A Cr substitutional on Mg in normal spinel MgAl2O4 was studied in r²SCAN, where its unpaired-electron count n_unp at a net charge of +4 equals 0.0, its unpaired-electron count n_unp at a net charge of +3 equals 1, its unpaired-electron count n_unp at a net charge of +2 equals 2, its unpaired-electron count n_unp at a net charge of +1 equals 3, its unpaired-electron count n_unp at a net charge of 0 equals 4 and its unpaired-electron count n_unp at a net charge of -1 equals 5. A substitutional Ga atom in diamond (C) was studied in r²SCAN, where its unpaired-electron count n_unp at a net charge of 0 equals 1, its unpaired-electron count n_unp at a net charge of -1 equals 0.0 and its local magnetic moment on the Ga atom in charge state 0, within its PAW sphere equals 0.14 μ_B. Interstitial Mo in InAl7N8 (space group Cm) (an ordered alloy) was studied in r²SCAN (remark: the spin is unsure; a lower state may be missing), where its unpaired-electron count n_unp at a net charge of +3 equals 3, its unpaired-electron count n_unp at a net charge of +2 equals 2, its unpaired-electron count n_unp at a net charge of +1 equals 1, its unpaired-electron count n_unp at a net charge of 0 equals 0.0, its local magnetic moment on the Mo atom in charge state +3, within its PAW sphere equals 2.17 μ_B and its local magnetic moment on the Mo atom in charge state +2, within its PAW sphere equals 1.46 μ_B. Al on Si's site in HfSiO4 (space group I41/amd) was studied in r²SCAN, where its unpaired-electron count n_unp at a net charge of 0 equals 1 and its unpaired-electron count n_unp at a net charge of -1 equals 0.0. Within r²SCAN, an Al substitutional on Y in cubic Y2O3 (lattice site of multiplicity 8 and Wyckoff letter a, bonded to 6 O, bond lengths averaging 2.28 Å) is found to have an unpaired-electron count n_unp at a net charge of +3 of 1, an unpaired-electron count n_unp at a net charge of +1 of 1, an unpaired-electron count n_unp at a net charge of 0 of 0.0 and a local magnetic moment on the Al atom in charge state +3, within its PAW sphere of 0.00 μ_B. Within r²SCAN, a B interstitial in Ge (remark: the spin is unsure; a lower state may be missing) is found to have an unpaired-electron count n_unp at a net charge of 0 of 1, an unpaired-electron count n_unp at a net charge of -1 of 0.0 and a local magnetic moment on the B atom in charge state 0, within its PAW sphere of 0.22 μ_B. A Cu substitutional on In in InAs was studied in r2SCAN+rVV10 (remark: the spin is unsure), where its unpaired-electron count n_unp at a net charge of -1 equals 1. A Cr substitutional on Te in α-TeO2 (space group P4_12_12) was studied in r²SCAN, where its unpaired-electron count n_unp at a net charge of +2 equals 0.0, its unpaired-electron count n_unp at a net charge of +1 equals 1, its unpaired-electron count n_unp at a net charge of 0 equals 2, its unpaired-electron count n_unp at a net charge of -1 equals 3, its unpaired-electron count n_unp at a net charge of -2 equals 4 and its local magnetic moment on the Cr atom in charge state +1, within its PAW sphere equals 0.93 μ_B. Within r²SCAN, Al on Ta's site in B-Ta2O5 (space group C2/c) is found to have an unpaired-electron count n_unp at a net charge of 0 of 0.0, an unpaired-electron count n_unp at a net charge of -1 of 1, an unpaired-electron count n_unp at a net charge of -2 of 0.0 and a local magnetic moment on the Al atom in charge state -1, within its PAW sphere of -0.01 μ_B. A F interstitial in α-Ga2O3 (space group R-3c) was studied in r²SCAN (remark: a lower state may be missing; the spin is unsure; the guest may have taken a host atom's site), where its unpaired-electron count n_unp at a net charge of +2 equals 1 and its local magnetic moment on the F atom in charge state +2, within its PAW sphere equals 0.00 μ_B. A Cr substitutional on Ti in rutile (TiO2) was studied in r²SCAN, where its unpaired-electron count n_unp at a net charge of +2 equals 0.0, its unpaired-electron count n_unp at a net charge of +1 equals 1, its unpaired-electron count n_unp at a net charge of 0 equals 2, its unpaired-electron count n_unp at a net charge of -1 equals 3, its local magnetic moment on the Cr atom in charge state +1, within its PAW sphere equals 1.09 μ_B and its local magnetic moment on the Cr atom in charge state 0, within its PAW sphere equals 1.86 μ_B. Within r2SCAN+rVV10, a Ta interstitial in 2H-MoSe2 (remark: the spin is unsure; a lower state may be missing) is found to have an unpaired-electron count n_unp at a net charge of +3 of 2, an unpaired-electron count n_unp at a net charge of +2 of 3, an unpaired-electron count n_unp at a net charge of -1 of 0.0, a local magnetic moment on the Ta atom in charge state +3, within its PAW sphere of 1.15 μ_B and a local magnetic moment on the Ta atom in charge state +2, within its PAW sphere of 1.60 μ_B. Ti on Al's site in In3AlAs4 (space group P-43m) (an ordered alloy) was studied in r2SCAN+rVV10, where its unpaired-electron count n_unp at a net charge of +1 equals 0.0, its unpaired-electron count n_unp at a net charge of 0 equals 1 and its local magnetic moment on the Ti atom in charge state 0, within its PAW sphere equals 0.87 μ_B. Within r²SCAN, a vanadium substitutional on Al in AlAs is found to have an unpaired-electron count n_unp at a net charge of +1 of 1, an unpaired-electron count n_unp at a net charge of 0 of 2, an unpaired-electron count n_unp at a net charge of -1 of 3, a local magnetic moment on the V atom in charge state +1, within its PAW sphere of 1.29 μ_B, a local magnetic moment on the V atom in charge state 0, within its PAW sphere of 1.97 μ_B and a local magnetic moment on the V atom in charge state -1, within its PAW sphere of 2.42 μ_B. Within r²SCAN, Zr on C's site in 3C-SiC (space group F-43m) (remark: the spin is unsure) is found to have an unpaired-electron count n_unp at a net charge of +4 of 0.0, an unpaired-electron count n_unp at a net charge of +3 of 1, an unpaired-electron count n_unp at a net charge of +2 of 0.0, an unpaired-electron count n_unp at a net charge of +1 of 1, an unpaired-electron count n_unp at a net charge of 0 of 0.0 and a local magnetic moment on the Zr atom in charge state +3, within its PAW sphere of 0.32 μ_B. A Be substitutional on Si in alpha-Si3N4 (6c Wyckoff site, 4 N neighbors, mean distance 1.73 Å) was studied in r²SCAN (remark: the spin is unsure), where its unpaired-electron count n_unp at a net charge of 0 equals 2, its unpaired-electron count n_unp at a net charge of -1 equals 1, its unpaired-electron count n_unp at a net charge of -2 equals 0.0, its local magnetic moment on the Be atom in charge state 0, within its PAW sphere equals -0.02 μ_B and its local magnetic moment on the Be atom in charge state -1, within its PAW sphere equals -0.01 μ_B. A Mg interstitial in ferroelectric LiTaO3 (space group R3c) was studied in r²SCAN (remark: a lower state may be missing; the guest may have taken a host atom's site), where its unpaired-electron count n_unp at a net charge of +2 equals 0.0. Within r²SCAN, a La substitutional on Hf in baddeleyite-type HfO2 is found to have an unpaired-electron count n_unp at a net charge of +1 of 0.0, an unpaired-electron count n_unp at a net charge of 0 of 1 and an unpaired-electron count n_unp at a net charge of -1 of 0.0. B on Mg's site in MgO (space group Fm-3m) was studied in r²SCAN, where its unpaired-electron count n_unp at a net charge of +1 equals 0.0, its unpaired-electron count n_unp at a net charge of 0 equals 1, its unpaired-electron count n_unp at a net charge of -1 equals 0.0 and its local magnetic moment on the B atom in charge state 0, within its PAW sphere equals 0.42 μ_B. A W interstitial in tetragonal perovskite PbTiO3 was studied in r²SCAN (remark: the spin is unsure; a lower state may be missing; the guest may have taken a host atom's site), where its unpaired-electron count n_unp at a net charge of +6 equals 0.0, its unpaired-electron count n_unp at a net charge of +5 equals 1 and its unpaired-electron count n_unp at a net charge of +3 equals 1. A K substitutional on Si in GeSi3 (space group P-4m2) (ordered alloy, Wyckoff 2g, site coordination 2 Si + 2 Ge, d_avg = 2.38 Å) was studied in r²SCAN (remark: the spin is unsure), where its unpaired-electron count n_unp at a net charge of +1 equals 2, its unpaired-electron count n_unp at a net charge of 0 equals 1, its local magnetic moment on the K atom in charge state +1, within its PAW sphere equals 0.06 μ_B and its local magnetic moment on the K atom in charge state 0, within its PAW sphere equals 0.03 μ_B. Within r²SCAN, an As substitutional on O in rhombohedral BaTiO3 is found to have an unpaired-electron count n_unp at a net charge of +5 of 0.0, an unpaired-electron count n_unp at a net charge of +3 of 0.0, an unpaired-electron count n_unp at a net charge of 0 of 1, an unpaired-electron count n_unp at a net charge of -1 of 0.0 and a local magnetic moment on the As atom in charge state 0, within its PAW sphere of 0.38 μ_B. A Ce substitutional on Zr in ZrO2 (space group Pca2_1) was studied in r²SCAN, where its unpaired-electron count n_unp at a net charge of +2 equals 0.0, its unpaired-electron count n_unp at a net charge of 0 equals 0.0, its unpaired-electron count n_unp at a net charge of -1 equals 1 and its local magnetic moment on the Ce atom in charge state -1, within its PAW sphere equals 0.89 μ_B. A Sb substitutional on Cd in wurtzite CdSe (space group P6_3mc) was studied in r2SCAN+rVV10, where its unpaired-electron count n_unp at a net charge of +2 equals 1, its unpaired-electron count n_unp at a net charge of +1 equals 0.0 and its local magnetic moment on the Sb atom in charge state +2, within its PAW sphere equals 0.09 μ_B. Within r²SCAN, a Ru interstitial in InN (remark: the spin is unsure; a lower state may be missing) is found to have an unpaired-electron count n_unp at a net charge of +4 of 2, an unpaired-electron count n_unp at a net charge of +3 of 1, an unpaired-electron count n_unp at a net charge of +2 of 0.0, a local magnetic moment on the Ru atom in charge state +4, within its PAW sphere of 1.18 μ_B and a local magnetic moment on the Ru atom in charge state +3, within its PAW sphere of 0.66 μ_B. Within r²SCAN, a C substitutional on Ga in GaAl7N8 (space group Cm) (chemically ordered alloy) is found to have an unpaired-electron count n_unp at a net charge of +1 of 0.0, an unpaired-electron count n_unp at a net charge of 0 of 1, an unpaired-electron count n_unp at a net charge of -1 of 0.0 and a local magnetic moment on the C atom in charge state 0, within its PAW sphere of 0.44 μ_B. A Mo substitutional on Y in rhombohedral YOF was studied in r²SCAN (remark: the spin is unsure), where its unpaired-electron count n_unp at a net charge of +3 equals 0.0, its unpaired-electron count n_unp at a net charge of +2 equals 1, its unpaired-electron count n_unp at a net charge of +1 equals 2, its unpaired-electron count n_unp at a net charge of 0 equals 3, its unpaired-electron count n_unp at a net charge of -1 equals 4 and its unpaired-electron count n_unp at a net charge of -2 equals 3. A Zr substitutional on Ca in CaF2 (space group Fm-3m) was studied in r²SCAN (remark: the spin is unsure), where its unpaired-electron count n_unp at a net charge of +2 equals 0.0, its unpaired-electron count n_unp at a net charge of +1 equals 1, its unpaired-electron count n_unp at a net charge of 0 equals 2, its local magnetic moment on the Zr atom in charge state +1, within its PAW sphere equals 0.76 μ_B and its local magnetic moment on the Zr atom in charge state 0, within its PAW sphere equals 1.38 μ_B. Within r²SCAN, Si on As's site in CuAu-ordered GaAlAs2 (space group P-4m2) (an ordered alloy) is found to have an unpaired-electron count n_unp at a net charge of 0 of 1, an unpaired-electron count n_unp at a net charge of -1 of 0.0 and a local magnetic moment on the Si atom in charge state 0, within its PAW sphere of 0.05 μ_B. Within r²SCAN, an As substitutional on Se in Zn4SeS3 (space group P-43m) (chemically ordered alloy) (remark: the spin is unsure) is found to have an unpaired-electron count n_unp at a net charge of 0 of 1 and an unpaired-electron count n_unp at a net charge of -1 of 0.0. Within r2SCAN+rVV10, Cr on As's site in alpha-As2Te3 (space group C2/m) (on the 4i site with 6 Te neighbours at a mean 2.87 Å) is found to have an unpaired-electron count n_unp at a net charge of 0 of 3 and a local magnetic moment on the Cr atom in charge state 0, within its PAW sphere of 2.87 μ_B. Within r²SCAN, Au on Ge's site in zinc-blende GeSi (space group F-43m) is found to have an unpaired-electron count n_unp at a net charge of 0 of 1, an unpaired-electron count n_unp at a net charge of -1 of 0.0, an unpaired-electron count n_unp at a net charge of -2 of 1, a local magnetic moment on the Au atom in charge state 0, within its PAW sphere of 0.14 μ_B and a local magnetic moment on the Au atom in charge state -2, within its PAW sphere of 0.13 μ_B.